DFT results

rev-vdW-DF2//r2SCAN+rVV10 predicts that the reaction Cl* + MoO2Cl2 → MoO2Cl3* (bound by one of its O in the place of that Cl) on chlorinated (-111) face of monoclinic-phase HfO2 with 2.3 singly coordinated and 6.9 bridging Cl ligands per nm² (1.31 nm² supercell) (remark: not checked against measurements; includes the strain of a crowded layer) has a reaction energy (from the separated reactants to the adsorbed products) of -0.34 eV.

transition-state theory on optB88-vdW//r2SCAN+rVV10 gives dicarbonyl(cyclopentadienyl)(ethyl)ruthenium adsorbed on a full inhibitor layer of bis(dimethylamino)dimethylsilane (bound by SiMe2(NMe2)2 + H* → SiC4H12N* + C2H7N; 2.1 per nm²), less one molecule per cell, on amorphous SiO2 with 4.1×10¹⁴ OH/cm² (1.45 nm² supercell, gas pressure 10 Pa) (remark: not checked against measurements; one patch of a glass that a learned potential made; the reference layer relaxed to a lower form; the slab has a lower form; with estimated vibrations) a log10 of the equilibrium fractional coverage by the intact molecule, ignoring reactions (250 °C) of -5.0.

transition-state theory on r2SCAN+rVV10 predicts that the reaction O-H* + Hf(NMe2)4 → O-Hf(NMe2)3* + HNMe2 (Hf(NMe2)4 = tetrakis(dimethylamido)hafnium) at a full inhibitor layer of bis(dimethylamino)dimethylsilane (bound by SiMe2(NMe2)2 + H* → SiC4H12N* + C2H7N; 2.8 per nm²), less one molecule per cell, on wurtzite CoO(0001) with 5.7 bridging OH per nm² (a model of native cobalt oxide) (1.40 nm² supercell, gas pressure 10 Pa) (remark: not checked against measurements; from a constrained structure, not a true saddle; with estimated vibrations) has a Arrhenius activation energy of the reaction from the adsorbed state (250 °C) of 0.40 eV, a log10 of the rate constant of the reaction from the adsorbed state in s⁻¹ (250 °C) of 6.1, a log10 of the reverse rate constant in s⁻¹ (250 °C) of 11.8 and a log10 of the reaction probability per collision (250 °C) of -6.2.

transition-state theory on r2SCAN+rVV10 predicts that tetrakis(dimethylamido)hafnium adsorbed on a full inhibitor layer of pyridine (bound by pyridine → C5H4N* + ½ H2; 4.2 per nm²), less one molecule per cell, on bare Pt(111) (1.67 nm² cell, gas at 10 Pa) (remark: not checked against measurements; with estimated vibrations) has a log10 of the equilibrium fractional coverage by the intact molecule, ignoring reactions (250 °C) of -6.7.

r2SCAN+rVV10 gives H2 adsorbed on β-Si3N4(0001) with 6.0 OH and 6.0 NH per nm², carrying the product of O-H* + Mo(C6H6)2 → O-Mo(C6H6)(C6H6·H)* (1.50 nm² supercell) (remark: not checked against measurements; the slab has a lower form) a molecular adsorption energy (negative if bound) of -0.08 eV.

transition-state theory on r2SCAN+rVV10 predicts that the reaction Ru(EtCp)* + H2 → RuH(EtCp)* + H* (with that H on an atom that held the fragment) on a-Al2O3 (7.2 OH/nm²) bearing O-Ru(EtCp)* formed by O-H* + Ru(EtCp)(dmpd) → O-Ru(EtCp)* + Hdmpd (1.11 nm² supercell, gas pressure 10 Pa) (remark: not checked against measurements; one patch of a glass that a learned potential made; the slab has a lower form) has a log10 of the reverse rate constant in s⁻¹ (250 °C) of 9.1.

transition-state theory on optB88-vdW//r2SCAN+rVV10 predicts that tricarbonyl(trimethylenemethane)ruthenium adsorbed on a full inhibitor layer of phenylphosphonic acid (bound by PhPO3H2 → PC6H6O3* + ½ H2; 4.5 per nm²), less one molecule per cell, on bare TiN(100) (1.78 nm² cell, gas at 10 Pa) (remark: not checked against measurements; with estimated vibrations) has a log10 of the equilibrium fractional coverage by the intact molecule, ignoring reactions (250 °C) of -7.4.

rev-vdW-DF2//r2SCAN+rVV10 predicts that the reaction CoCp(CO)2 → Co(C5H5)(CO)* + CO* (CoCp(CO)2 = dicarbonyl(cyclopentadienyl)cobalt) on bare Cu(111) (0.88 nm² cell) (remark: r2SCAN+rVV10 missed its lab check on barriers; a structure isn't fully relaxed) has an activation barrier (from the adsorbed state) of 0.31 eV and a transition-state energy (relative to the separated reactants) of -0.60 eV.

transition-state theory on optB88-vdW//r2SCAN+rVV10 gives bis(ethylcyclopentadienyl)ruthenium adsorbed on a full inhibitor layer of acetic acid (bound by AcOH + OH* → C2H3O2* + H2O; 3.8 per nm²) on disordered RuO2 layer on Ru(0001), with 3.8 OH per nm² (a model of ruthenium's native oxide) (1.57 nm² supercell) (remark: not checked against measurements; its electronic state is in doubt; one patch of a glass that a learned potential made; with estimated vibrations) a Arrhenius activation energy of molecular desorption (250 °C) of 1.25 eV, a log10 of the rate constant of molecular desorption in s⁻¹ (150 °C) of 3.3, a log10 of the rate constant of molecular desorption in s⁻¹ (250 °C) of 6.2 and a log10 of the rate constant of molecular desorption in s⁻¹ (350 °C) of 8.1.

transition-state theory on HSE06-D3(BJ)//r2SCAN+rVV10 gives the reaction C2H5O* + H2 → EtOH + H* at a full inhibitor layer of ethanol (bound by EtOH + OH* → C2H5O* + H2O; 4.7 per nm²) on amorphous Ta2O5 with 4.7×10¹⁴ OH/cm² (1.27 nm² supercell, gas pressure 10 Pa) (remark: r2SCAN+rVV10 missed its lab check on layers' densities and losses; a higher saddle may lie on the way; an unconfirmed saddle; one patch of a glass that a learned potential made; the slab has a lower form; with estimated vibrations) a Arrhenius activation energy of the reaction from the adsorbed state (250 °C) of 1.19 eV, a log10 of the rate constant of the reaction from the adsorbed state in s⁻¹ (250 °C) of 0.3 and a log10 of the reaction probability per collision (250 °C) of -15.4.

r2SCAN+rVV10 gives the reaction Ru(tmm)(CO)3 → C7H5O3Ru* + H* (by C-H scission; Ru(tmm)(CO)3 = tricarbonyl(trimethylenemethane)ruthenium) at a full inhibitor layer of aniline (bound by aniline → C6H6N* + ½ H2; 3.0 per nm²) on clean rhodium (111) surface (0.99 nm² supercell) (remark: r2SCAN+rVV10's magnetism here may be an artefact) a Bader charge of the reacting C atom at the transition state of -0.22 e and a Bader charge of the reacting H atom at the transition state of 0.01 e.

rev-vdW-DF2//r2SCAN+rVV10 predicts that the reaction Hf(NO3)4 → HfN2O7* + NO2* + NO3* (in which further bonds part too) on bare cubic TaN(100), distorted (1.54 nm² cell) (remark: not checked against measurements; a structure isn't fully relaxed; its electronic state is in doubt; other bonds change too; the ideal slab's distortion is peculiar to this cell) has a reaction energy (from the separated reactants to the adsorbed products) of -12.91 eV.